Ti3VC2N2 [R3m] / PET-OMAD-S (machine-learned potential) / formation energy from the elements: -1.33 eV/atom
ScYAlN3 [P3m1] / r²SCAN / formation energy from the elements: -1.52 eV/atom
HfTi₃CN [Amm2] / PET-OMAD-S (machine-learned potential) / formation energy from the elements: -1.07 eV/atom
TiNb₂TaO₈ [Pm] / GGA-PBEsol / formation energy from the elements: -2.80 eV/atom